Computed values

PBEsol predicts that Ge_{P} (site 4 of 5) in B6P5Sb (Cm) (substituted fraction x = 1/10) has a substitution energy E_sub of 1.78 eV.
r²SCAN gives Cr substituting for Y (15-fold site) in Y5Si3 (P63/mcm) (1 in 20) (remark: doubtful: it includes the strain energy of another functional's geometry) a substitution energy E_sub of 2.02 eV.